First-principles data

formula, space group, method, enthalpy of formation [eV atom⁻¹]
Cu2MgSiSeS3, #8, HSEsol, -0.83
Ag2CuAsS4, I-42m, DFT (r2SCAN), -0.16